First-principles data

[DFT (r2SCAN)] cadmium telluride, Cl_Te center, charge +1, atom: Cd with 3 Te at 2.80 Å and 1 Cl at 2.95 Å, 3.0 Å from the defect: ground-state partial charge on cadmium from Bader analysis = 0.67 e, Bader charge difference Δq of Cd (defective minus pristine crystal) = 0.07 e
[DFT (r2SCAN)] titanium silicon carbide in P6₃/mmc, Cd_Si center: QTAIM atomic charge q(Cd) = -0.70 e, local magnetic moment on Cd = 0 μ_B, relaxation volume ΔV_rel = 8.1 Å^3, minimum Cd-Ti distance = 2.77 Å, minimum Cd-Si distance = 3.02 Å
[DFT (r2SCAN)] TaB2 in P6/mmm, Cd on B's site: QTAIM atomic charge q(Cd) = -0.65 e, local magnetic moment on Cd = 0 μ_B, relaxation volume ΔV_rel = 17.9 Å^3, minimum Cd-B distance = 2.06 Å, minimum Cd-Ta distance = 2.63 Å
[DFT (r2SCAN)] Ag in Fm-3m, Cd on Ag's site: QTAIM atomic charge q(Cd) = 0.33 e, local magnetic moment on Cd = 0 μ_B, minimum Cd-Ag distance = 2.92 Å